DFT results

- wurtzite GaN [P63mc], Ca(Ga)–H(i), charge 0, Cs symmetry, local vibrational mode: the 2nd highest of 4, a bend or wag of H across its bond to N: r²SCAN H→D isotope shift of the defect's harmonic vibrational frequency -296.2 1/cm, H/D wavenumber ratio in the harmonic approximation on deuteration of the defect 1.379
- Bi_2 supported on the 0.25 ML (2×2) phase of hcp-bound O on Ru(0001), most stable configuration found, no reaction with the surface: r2SCAN+rVV10 (remark: this method missed its lab check; the slab's magnetism may be an artefact) per-atom dissociation energy of the supported cluster into isolated adatoms -0.12 eV, adatom detachment energy (one atom, final state an isolated adatom) -0.25 eV, energy released per atom on forming the adsorbed cluster from free gas-phase atoms (positive if exothermic) 3.61 eV
- monoclinic HfO2(001), hydroxylated, with 7.6 bridging OH groups per square nanometre, in-plane supercell area: 1.05 nm2: HSE06//r2SCAN+rVV10 valence band maximum of the slab relative to vacuum -7.82 eV, LUMO level of the slab relative to vacuum -1.85 eV
- gas-phase reaction SeH(NEtMe) → SeH2 + MeN=CHMe: ωB97M-V//PBE0-D3(BJ) (remark: not checked against measurements) reaction enthalpy ΔHr at T = 298 K 1.3 kJ mol⁻¹, Gibbs free energy of reaction at 298 K and 1 bar -46 kJ mol⁻¹, Gibbs free energy of reaction at 500 K and 1 bar -79 kJ mol⁻¹, Gibbs free energy of reaction at 700 K and 1 bar -110 kJ mol⁻¹
- bare Si(100) p(2×2) surface with tilted dimers, Si atom (bonded to 3 Cl and Si, and to Si of the surface) of intact adsorbed Si2Cl6, coverage = 0.85/nm2: PBEsol ΔSCF on r2SCAN+rVV10 geometries (remark: not checked against measurements; at best metastable, as a reacted form is lower) Si 2p3/2 XPS chemical shift referenced to the Si atom bonded to Si and 3 Cl in the free Si2Cl6 molecule -2.41 eV
- 4H-SiC, Si(i) defect, 4H polytype, charge +2, atom: Si with 3 C at 1.86 Å and 6 Si at 2.30 to 2.36 Å, part of the defect: HSE06 ΔSCF on r2SCAN geometries (remark: such values missed their lab check; the frozen core may make Si's shifts 10 to 20% too large) Si 2p core-level binding energy shift relative to the average over Si sites in the perfect crystal 0.90 eV
- reaction Co(iPr-dad)2(g) + 3/2 Si2Cl6(g) → CoSi(s) + 2 SiCl2(g) + 2 CH3CN(g) + 3/2 C2H4(g) + 9/2 C2H2(g) + 5 HCl(g) + 2 NH3(g), iPr-dad: 1,4-diisopropyl-1,4-diazabutadiene: RPBE//rev-vdW-DF2 (remark: this method missed its lab check, putting depositions too far uphill) reaction energy (electronic) 16.15 eV, free energy change of the reaction at 200 °C, 1 bar of each gas 3.66 eV, free energy change of the reaction at 300 °C, 1 bar of each gas 1.37 eV, free energy change of the reaction at 400 °C, 1 bar of each gas -0.92 eV
- Cl on O's site in amorphous Ga-Zn oxide (Ga:Zn = 1:2), at an O site originally bonded to Ga at 1.89 Å, Zn at 1.96 Å, Zn at 2.01 Å, Zn at 2.02 Å: HISS (remark: a learned potential made the glass; not checked against measurements; one site in one model) ΔE_rxn of O vacancy filling (½Cl2 reference, charge 0 → +1, EF = EC, negative when favored) -1.78 eV, ΔE_rxn of O vacancy filling (½Cl2 reference, charge +2 → +1, EF = EC, negative when favored) -2.95 eV
- charge-compensated Ba-doped tetragonal ZrO2 (P42/nmc) with Ba on 3.12% of cation sites and vacancies on 1.56% of O sites, in-plane lattice fixed to the polar phase's (111) plane at +1% biaxial strain, most stable orientation of this phase, one Zr31BaO63 special quasirandom structure: LDA (remark: not checked against measurements; the tetragonal cell is distorted, and is tetragonal only on average) min(apc, bpc, cpc) 5.073 angstrom, intermediate-length cell edge in the pseudocubic setting 5.090 angstrom, max(apc, bpc, cpc) 5.144 angstrom
- reaction Zn(Me-amd)* → Zn* + Me-amd* on Rh(111), Me-amd: N,N'-dimethylacetamidinate: harmonic transition-state theory on r2SCAN+rVV10//rev-vdW-DF2 (remark: the same calculation in rev-vdW-DF2 missed its lab check on barriers; the slab's lower magnetic state isn't used) log10(k1/s⁻¹), forward step, T = 200 °C 11.9, log10(k1/s⁻¹), forward step, T = 300 °C 12.0, log10(k1/s⁻¹), forward step, T = 400 °C 12.1, common logarithm of the rate constant of the back reaction in s⁻¹ per site, at 300 °C and unit coverages 9.9
- Ca interstitial in a-Si3N4, averaged over cells with only the lowest-energy site of each counted: HSE06 on r2SCAN geometries (remark: not checked against measurements; a learned potential made the glass; the guest binds to a flaw of the glass in some cells; a charge between them is left out, as it didn't stay on the guest) (2+/0) thermodynamic transition level above the valence band edge 2.01 eV
- Si-on-Mo substitutional defect at a C11b MoSi2 (112)/[1-10] symmetric tilt boundary, 2.44 solute atoms/nm²: r²SCAN minimum Si-Mo distance 2.41 angstrom, closest Si-Si approach 2.46 angstrom, solute-induced expansion normal to the boundary (relative to the clean boundary) 0.18 angstrom
- amorphous-phase InGaZnO4, In atom (bonded to 4 O; to 5 O without the defect; 3.29 Å from the defect) at interstitial H (charge -1; as H on metal; nearest metals Zn at 1.6 Å, Zn at 1.7 Å, In at 3.2 Å, In at 3.2 Å and Ga at 3.3 Å): HSE06 on r2SCAN geometries (remark: such values missed their lab check, which had only other elements; a learned potential made the glass; usually not the lowest form at this charge) ¹¹⁵In quadrupole coupling C_Q (eQV_zz/h) 123 MHz
- α-cristobalite SiO2(101) with 4.9 single silanols per nm², reaction O-BCl2* + NH3 → O-BCl(NH2)* + HCl (co-reactant's ligand exchange; following O-H* + BCl3 → O-BCl2* + HCl; the grafted B is bonded to one O of the surface), 1.63 nm² cell: RPBE//r2SCAN+rVV10 (remark: not checked against measurements) adsorption energy of the reactant before it reacts (negative values mean binding) -0.96 eV, ΔE_rxn from the separated reactants to the separated products, at the most favourable site found -0.37 eV
- solid Mg2(dmamp)2(acac)2, P-1 molecular crystal with 1 formula unit in the primitive unit cell: rev-vdW-DF2 nearest Mg–C distance between neighboring molecules 3.96 angstrom
- clean (110) surface of molybdenum, Cl atom (bonded to Mo, and to Mo of the surface; one of 2 alike) of intact adsorbed MoCl5, coverage = 0.89/nm2: r2SCAN ΔSCF on r2SCAN+rVV10 geometries (remark: its lab check passed, but had no case like this; may be in another magnetic state; at best metastable, as a reacted form is lower) Fermi-referenced Cl 2p3/2 XPS binding energy calibrated to a single measured peak 198.59 eV
- SiH3* on Ni(111): rev-vdW-DF2 nearest surface Ni distance from adsorbate Si 2.19 angstrom, nearest surface Ni distance from adsorbate H 1.57 angstrom, d_max(Si-H) within the adsorbate 1.74 angstrom
- gas-phase reaction WOCl4 + SiH4 → W(O)HCl3 + SiH3Cl: PBE0-D3(BJ) (remark: not checked against measurements) ΔH‡ (298 K), one step, relative to separated reactants 74.3 kJ mol⁻¹, Eyring activation entropy of one step at 298 K and 1 bar, with separated reactants as reference -136 J/(mol K)
- rock-salt SnP [Fm-3m], averaged over orientations, single crystal with fully diffuse surfaces: r2SCAN + a Boltzmann size-effect model (remark: not checked against measurements; its bulk resistivity comes from a calculation that missed its lab check) thin-film resistivity at 295 K and 5 nm thickness 18.7 μΩ-cm, thin-film resistivity at 295 K and 10 nm thickness 13.8 μΩ-cm, thin-film resistivity at 295 K and 20 nm thickness 11.3 μΩ-cm, thin-film resistivity at 295 K and 50 nm thickness 9.90 μΩ-cm
- amorphous oxide with a metal composition of In:Ga:Zn = 3:2:1, O atom (bonded to 3 Ga; 2.18 Å from the defect) at an O vacancy (charge +2; the missing O was bonded to 2 In and 2 Ga; nearest metals In at 2.2 Å, Ga at 2.2 Å, Ga at 2.3 Å, In at 2.4 Å and In at 3.0 Å): r²SCAN (remark: such values missed their lab check; a learned potential made the glass; includes a lasting rearrangement of the glass) ¹⁷O quadrupolar coupling constant C_Q 6.14 MHz, quadrupolar asymmetry parameter ηQ 0.49
- gaseous GaMe(NEt2), name: (diethylamido)(methyl)gallium: PBE0-D3(BJ)//ωB97X-D3(BJ) (remark: not checked against measurements) vertical IE 7.04 eV, IP_ad 5.65 eV, VEA 0.63 eV, adiabatic EA 1.19 eV, vertical detachment energy (VDE) of the anion 1.52 eV
- CH2F2 adsorbed on bare Ir(111), coverage 0.98 per nm², intact: vdW-DF2 (remark: the same calculation in r2SCAN+rVV10 missed its lab check) adsorption energy (negative if bound) -0.22 eV
- MnP-type IrSi [Pnma], r2SCAN structure, axes b < a < c: r2SCAN+SOC + Boltzmann transport with a constant mean free path (remark: the same calculation in r2SCAN missed its lab check; the lattice has imaginary phonons at 295 K in one or more functionals; so anisotropic that a polycrystal's value can lie far from the mean) ordinary RH at 295 K (H ∥ a, low-field limit, negative if electron-like) 5.34 ×10⁻¹⁰ m³/C, ordinary RH at 295 K (H ∥ b, low-field limit, negative if electron-like) 7.79 ×10⁻¹⁰ m³/C, 295 K low-field ordinary Hall coefficient (B along c, electrons negative, holes positive) 2.82 ×10⁻¹⁰ m³/C, orientationally averaged weak-field ordinary Hall coefficient at 295 K 5.32 ×10⁻¹⁰ m³/C
- sapphire (Al2O3), C(Al)–Ga(Al), defect charge of +1: r²SCAN (remark: such values missed their lab check) O 1s BE shift vs. defect-free bulk in the initial-state approximation (single atom 2.7 Å from the defect centre, higher-valued of 2 environments at this distance) 2.91 eV, defect-induced change in the 1s binding energy of one oxygen atom 2.8 Å from the center of the defect (initial-state model, relative to the perfect crystal) 0.62 eV, defect-induced change in the 1s binding energy of one oxygen atom 3.1 Å from the center of the defect (initial-state model, relative to the perfect crystal) 0.55 eV, defect-induced change in the 1s binding energy of one oxygen atom 3.2 Å from the center of the defect (initial-state model, relative to the perfect crystal) -0.92 eV, defect-induced change in the 1s binding energy of one oxygen atom 3.3 Å from the center of the defect (initial-state model, relative to the perfect crystal) 0.50 eV, defect-induced change in the 1s binding energy of one oxygen atom 3.6 Å from the center of the defect (initial-state model, relative to the perfect crystal) 0.56 eV